G0W0@ωB97X-D3(BJ)//ωB97X-D3(BJ) predicts that gaseous Ta(NtBu)(NMe2) (name: (tert-butylimido)(dimethylamido)tantalum) (remark: not checked against measurements) has an electron binding energy of occupied level 1, numbered downward from the highest with degenerate levels taken together of 6.2 eV, an electron binding energy of occupied level 2, numbered downward from the highest with degenerate levels taken together of 9.1 eV, an electron binding energy of occupied level 3, numbered downward from the highest with degenerate levels taken together of 9.3 eV, an electron binding energy of occupied level 4, numbered downward from the highest with degenerate levels taken together of 12.0 eV, an electron binding energy of occupied level 5, numbered downward from the highest with degenerate levels taken together of 12.1 eV and an electron binding energy of occupied level 6, numbered downward from the highest with degenerate levels taken together of 12.3 eV.
LAK on r²SCAN geometries predicts that a Ga atom (bonded to 5 O; 3.30 Å from the defect) at an O vacancy (charge +2; the missing O was bonded to 2 In and 1 Ga; nearest metals In at 2.1 Å, Ga at 2.2 Å, In at 2.5 Å, In at 2.9 Å and In at 3.1 Å) in amorphous indium gallium oxide with an atomic In:Ga ratio of 1:2 (remark: such values missed their lab check; a learned potential made the glass; includes a lasting rearrangement of the glass) has a quadrupole interaction constant C_Q of the ⁷¹Ga nucleus of 20.3 MHz.
r²SCAN on HSE06 geometries gives the point defect Ir_Ti in rutile titania in P4_2/mnm (charge 0, spin 1/2, about C2h symmetry, nucleus: O with 3 Ti at 1.94 to 1.99 Å, 4.08 Å from the atom with the most spin, mean of 4 alike) an eQV_zz/h at the ¹⁷O nucleus of 1.34 MHz and a Voronoi spin population of the atom of 0.004 electrons.
ωB97M-V/SMD//B3LYP-D4 predicts that Si–Si bond scission by NH2O⁻ in water for the silicon model cluster SiHF2–SiH3 (extra explicit waters: 3, etchant: 1 M, mechanism: associative) (remark: this method missed its lab check; in ωB97M-V/SMD it lies below a neighboring minimum, so is no barrier from that side) has a ΔG of TS2 vs. separated reactants (Si–O formation, 25 °C) of -21.3 kJ/mol and a free energy of the third activated complex (H transfer) relative to the sum of the individual reactant free energies at 25 °C of -17.0 kJ/mol.
G0W0@ωB97X-D3(BJ)//ωB97X-D3(BJ) predicts that gaseous NiBr(NH2) (name: amidobromonickel) (remark: not checked against measurements) has an electron binding energy of occupied level 19, numbered downward from the highest with degenerate levels taken together of 23.0 eV and an electron binding energy of occupied level 20, numbered downward from the highest with degenerate levels taken together of 26.7 eV.
binary-encounter-Bethe (BEB) theory on G0W0 levels//ωB97X-D3(BJ) predicts that gaseous WF6 (name: tungsten hexafluoride) (remark: not checked against measurements) has an electron-impact total ionization cross section (TICS) at 20 eV of 1.07 Å², an electron-impact total ionization cross section (TICS) at 30 eV of 4.33 Å², an electron-impact total ionization cross section (TICS) at 50 eV of 7.97 Å², an electron-impact total ionization cross section (TICS) at 70 eV of 9.64 Å², an electron-impact total ionization cross section (TICS) at 100 eV of 10.5 Å² and an electron-impact total ionization cross section (TICS) at 200 eV of 9.90 Å².
r²SCAN ΔSCF on r²SCAN+rVV10 geometries predicts that a C atom (bonded to 3 H and C; one of 3 alike) of intact adsorbed (2,4-dimethylpentadienyl)(ethylcyclopentadienyl)ruthenium on monoclinic HfO2(-111) hydroxylated to 2.3 bridged and 2.3 terminal OH groups/nm² (θ = 0.76 nm⁻²) (remark: not checked against measurements) has a core-level C 1s binding-energy shift (relative to C bonded to 3 H and C in gaseous Ru(EtCp)(dmpd), C-C 1.50 Å) of -0.25 eV, an initial-state part of the C 1s shift (relative to C bonded to 3 H and C in gaseous Ru(EtCp)(dmpd), C-C 1.50 Å) of 0.70 eV and a final-state (screening) part of the C 1s shift (relative to C bonded to 3 H and C in gaseous Ru(EtCp)(dmpd), C-C 1.50 Å) of -0.95 eV.
HSE06-D3(BJ)//r²SCAN+rVV10 gives the reaction O-H* + O-WF5* → (O)2WF4* + HF (later ligand exchange; following O-H* + WF6 → O-WF5* + HF; the grafted W is bonded to one O of the surface) on α-cristobalite SiO2(101) with 4.9 Q3 silanols (single Si-OH) per nm² (1.63 nm² supercell) (remark: r2SCAN+rVV10 missed its lab check on barriers) an activation energy of 1.40 eV and a reverse barrier from the adsorbed products of 0.43 eV.
HSE06 (relaxed in HSE06) predicts that self-trapped holes (a peroxide at charge +2) in amorphous InGaZnO4 (cooled at 3 K/ps) (on atoms within a few Å of an O site at the top of the valence band, originally bonded to Ga at 1.86 Å, Zn at 2.01 Å, Ga at 2.08 Å, Zn at 2.16 Å) (remark: a learned potential made the glass; not checked against measurements, and a related check on crystals missed; one site in one model; includes a lasting rearrangement of the glass) has a charge-state transition level (2+/1+) under the CBM of 1.21 eV and a charge-state transition level (2+/1+) referenced to the VBM of 1.40 eV.
ωB97M-V/SMD//B3LYP-D4 gives aqueous-phase H2SO5 oxidation of the Ge-H bond in GeH3-H (1 mol dm⁻³ preassociated etchant, 3 further water molecules treated explicitly, oxidation in one elementary step) (remark: this method missed its lab check) an electronic energy of the reactant complex relative to the isolated reactants of -14.7 kJ/mol and an electronic energy of the post-reaction complex with respect to the separated reactants of -420.1 kJ/mol.
a mean-field microkinetic model on RPBE//rev-vdW-DF2 (worse than guessing on published processes) gives thermal ALD of NiAl on Al-terminated NiAl(100) from Ni(tmeda)Cl2, then Al(CH3)3, then H2 (doses: 10 Pa for 2 s then 100 Pa for 10 s then 100 Pa for 10 s, with 5 s purges, tmeda: tetramethylethylenediamine) (remark: this model missed its lab check; growth from the precursor alone may be false; the precursor already loosens a ligand as it lands; the model has no sink for the precursor's carbon, so any that stays limits growth; the precursor may be bound too weakly, as this method favours another spin; saturation is unsure, as dense layers rebuild the surface; self-limited growth, off the film's composition; not yet steady) a net GPC (Al, 100 °C) of 0.00 atoms/nm² and a net GPC (Ni, 100 °C) of 0.16 atoms/nm².
DFT (r2SCAN) gives an In atom (bonded to 6 O; 3.38 Å from the defect) at an O vacancy holding two H (charge 0; as two H on metals; the missing O was bonded to 3 In and 1 Ga; nearest metals In at 1.9 Å, In at 2.1 Å, Ga at 2.4 Å, In at 2.5 Å and In at 3.9 Å) in amorphous In-Ga oxide (In:Ga = 1:1) (remark: not checked against measurements; a learned potential made the glass; with the core hole its sign may differ) an initial-state In 1s core-level binding energy shift relative to the In average in the defect-free film of -0.28 eV and a change in the atom's initial-state In 1s binding energy on introducing the defect of 0.25 eV.
optB86b-vdW on r²SCAN geometries gives the point defect Li_Nb in niobium disilicide in P6_222 (remark: not checked against measurements) a Li impurity formation energy, referenced to bulk Li and bulk Nb of 2.37 eV.
HSE06-D3(BJ)//r²SCAN+rVV10 with a ωB97M-V cluster correction gives the reaction Si-H* + VOCl3 → Si-VOCl2* + HCl (ligand exchange on a hydrogen-ended surface) on silicon (100)-(2×1) surface, dimer dangling bonds each saturated by one H (1.18 nm² supercell) (remark: not checked against measurements; includes a rearrangement after desorption) an energetic span of the reaction path, desorption included (largest rise from any state to a later one) of 1.42 eV.
PBEsol ΔSCF on r²SCAN+rVV10 geometries predicts that an O atom (in C4H10AlO; bonded to C and Al, and to Ge of the surface) of the adsorbed product of the step AlMe2(OiPr) → AlMe(OiPr)* + Me* on clean Ge(100)-p(2×2) with buckled dimers (θ = 0.78 nm⁻²) (remark: its lab check passed, but had no case like this; the product may have lower forms) has a binding energy Eb of the oxygen 1s level with respect to the vacuum level of the surface without adsorbates (calibrated to one measured line) of 537.17 eV.
r²SCAN+rVV10 gives initially bare β-Si3N4(10-10), after adsorbing 1.5 H per nm² (1.32 nm² cell) an E_HOMO of the slab's top half (vs. vacuum level) of -5.09 eV and a LUMO energy of the top half of the slab with respect to the vacuum level of -2.97 eV.
DFT (r2SCAN) predicts that a Zn atom (bonded to 5 O at 1.99 to 2.40 Å) in amorphous multicomponent oxide with In, Ga and Zn cations in a mole ratio of 1:3:6 (quenched sample no. 8, free of defects) (remark: such values missed their lab check; a learned potential made the glass) has a C_Q (e²qQ/h) of ⁶⁷Zn of 9.7 MHz and a ηQ of 0.35.
rev-vdW-DF2 predicts that the surface step WF6* + Zn* → WF5* + ZnF* on the (110) face of tungsten (remark: this method missed its lab check; an adsorbed state has a lower form, perhaps behind a barrier; only an estimate, as no saddle converged; further bonds break past the saddle) has an Ea relative to separately adsorbed reactants of 0.07 eV.
hybrid DFT (HSE06) predicts that Ca on Al's site next to Ga on Al's site in α-Al2O3 in R-3c (charge 0, spin 1/2, about C1 symmetry, nucleus: Ca with 6 O at 2.08 to 2.32 Å, part of the defect, 4.13 Å from the atom with the most spin) (remark: the isotropic part lacks core polarization) has a ⁴³Ca Fermi-contact hyperfine constant of -8.68 MHz and an anisotropic ⁴³Ca hyperfine constant b (A∥ = a + 2b) of -2.98 MHz.
HSE06 ΔSCF on r²SCAN+rVV10 geometries gives a surface Ga atom (bonded to 3 N, and to Br of the adsorbate; 0.2 Å below the adsorbate-free surface's top heavy atom) beside intact adsorbed HBr on clean GaN(10-10) (θ = 1.01 nm⁻²) (remark: its lab check passed, but had no case like this; at best metastable, as a reacted form is lower) a ΔEB(Ga 2p3/2) relative to the substrate line of 0.65 eV.
DFT (PBEsol) gives zinc cluster (n = 4) on a bare RuAl(110) substrate (most stable cluster geometry obtained, surface reaction not included) (remark: the same calculation in r2SCAN+rVV10 missed its lab check; a larger cell may hold a lower, longer shape) an energy gain per atom on clustering of isolated adatoms (positive if clustering is favourable) of 0.07 eV, a single-atom removal energy, referenced to an isolated adatom on the surface of -0.19 eV, a formation energy per metal atom (reference: bulk metal) of -0.43 eV, a binding energy per atom relative to free atoms (positive = bound) of 2.01 eV and an E_2 + E_2 − EN (adsorbed clusters, N the total number of atoms) of -0.15 eV.
r²SCAN+rVV10//rev-vdW-DF2 gives SiHCl3* dissociation to SiHCl2* + Cl* on the (10-12) face of Si-terminated TaSi2 carrying 7.9 CH3O per nm² (supercell area of 1.53 nm²) (remark: the same calculation in rev-vdW-DF2 missed its lab check on clean surfaces' barriers; the surface itself rearranges; the layer rearranges into a lower form than its reference; an adsorbed state may be short-lived; the layer has a lower arrangement that the search missed; counts from the reactant's rearranged layer; the top may be too high, as its layer is in a higher form than the reactant's; the search may have missed a lower arrangement of the layer; may include a further rebuilding of the surface; the barrier may be too low, as DFT didn't follow the whole path) an activation energy (Ea) relative to the adsorbed reactant state of 1.07 eV.
HSE06 on r²SCAN geometries gives AlSb (F-43m) with Te on 3.12% of the Sb sites (5.4×10²⁰ cm⁻³) (periodic array of neutral dopants, at the undoped r2SCAN+rVV10 lattice, no spin-orbit coupling) (remark: this method missed its lab check) a calculated doping-induced change in the separation of the host-like conduction and valence band edges of -0.008 eV.
CCSD(T)//ωB97X-D3(BJ) predicts that the gas-phase dissociative electron attachment e⁻ + GeMe3(O2CH) → GeMe3 + O2CH⁻ (remark: not checked against measurements) has a thermodynamic threshold (T = 0 K) of 1.18 eV.
PBEsol on HSE06 geometries predicts that the (Nb_Zr + Sr_Zr) complex in baddeleyite (zirconium dioxide) (charge -2, spin 1/2, about C1 symmetry, nucleus: O with 3 Zr at 2.07 to 2.34 Å and 1 Nb at 2.29 Å, 2.29 Å from the atom with the most spin) has a ¹⁷O isotropic hyperfine coupling constant of -0.03 MHz, a ¹⁷O dipolar hyperfine coupling T (A∥ = a_iso + 2T) of -2.96 MHz and a Voronoi spin population of the atom of 0.031 electrons.
HSE06 ΔSCF gives a C atom (bonded to 3 Si at 1.84 to 1.90 Å and 1 Sb at 2.14 Å; bonded to the added Sb; 1.4 Å into the 4H-SiC from the interface at the Si face (0001) of 4H-SiC) at a Si dangling bond (backed by three C) with Sb in place of the Si (charge 0; 0.3 Å into the 4H-SiC from the interface at the Si face (0001) of 4H-SiC) in a stack of SiO2 on 4H-SiC(0001) and (000-1) (remark: atoms' shifts narrowly missed their lab check; one small model of the interface) a C 1s XPS chemical shift from the mean binding energy in the defect-free 4H-SiC interior of -0.05 eV.
hybrid DFT (HSE06) gives a Si atom (bonded to 3 O at 1.59 to 1.64 Å and 1 F at 1.62 Å; bonded to the added F; 0.5 Å into the amorphous SiO2 from the interface) at an O vacancy with added H and F (charge +2; 0.9 Å into the amorphous InGaZnO4 from the interface) in a stack of model 2 of an amorphous SiO2 film on amorphous InGaZnO4 (remark: one small model of the interface) a ground-state intrinsic atomic orbital charge q_IAO of Si of 1.84 e.
DD-r²SCAN predicts that S on O's site in HfZrO4 in Pc (on the O site with 2 Hf + 2 Zr neighbours at a mean 2.19 Å, net spin 1 μB at charge +5 and 0 μB at charge +4, in a metastable form at charge +5) (remark: it has rearranged away from the named sites; one charge is never the lowest (negative U); an unsure charge correction; a lower structure may be missing; the host also self-traps holes; such values missed their lab check) has a vertical valence-band-to-defect transition energy, initial charge +5 of 1.63 eV.
LAK on r²SCAN geometries gives an O atom (bonded to 2 In and 2 Ga; to 1 In and 2 Ga without the defect; 3.98 Å from the defect) at an O vacancy (charge +2; the missing O was bonded to 1 In and 2 Ga; nearest metals In at 1.9 Å, Ga at 2.2 Å, Ga at 2.7 Å, Ga at 3.4 Å and Ga at 3.5 Å) in amorphous multicomponent oxide with In, Ga and Zn cations in a mole ratio of 3:2:1 (remark: such values missed their lab check; a learned potential made the glass; includes a lasting rearrangement of the glass; the sign means little, as η is near 1) an oxygen-17 quadrupolar coupling C_Q of -3.04 MHz.
RPBE predicts that a single copper adatom on the (111) surface of platinum with quarter-monolayer carbon coverage (remark: not checked against measurements; the added element's arrangement is assumed) has an activation energy for adatom hopping along the easiest direction of 0.368 eV.
optB86b-vdW on r²SCAN geometries predicts that Be solute in iridium dioxide in P4_2/mnm (chemical potentials bounded by the elemental phases or spontaneous vacancy formation, competing compounds not considered) (remark: not checked against measurements) has an Ir-rich equilibrium activation enthalpy of interstitial diffusion, with its most stable site as the zero of energy of 1.78 eV and an O-rich equilibrium activation enthalpy of interstitial diffusion, with its most stable site as the zero of energy of 4.61 eV.
HISS gives the point defect Sn_Y in cubic yttria in Ia-3 (6-coordinate Y site, mean Y–O bond length 2.28 Å, spin-only moments 0 μB (charge +1) and 1 μB (charge 0)) (remark: one charge is never the lowest (negative U); from an extrapolated curve; such values missed their lab check) an energy released on relaxing charge state 0 from the equilibrium geometry of charge state +1 to its own of 1.12 eV and a Huang–Rhys factor S for relaxation in charge state 0 from the geometry of charge state +1 of 22.